Simulation summary

- tetragonal ScRuSn5 (P4/mmm, tetragonal): r²SCAN average volume per atom 22.8 Å³/atom
- TaNiSi3 (Cmmm): PET-OMat-S (machine-learned potential) average volume per atom 14.4 Å³/atom